Calculated properties

## monoclinic HfO2 in P21/c, interstitial C, charge +2, C1 symmetry
RPBE at r²SCAN's lattice results
mean distance from C to 2 O neighbours (for the defect's C): 1.331 Å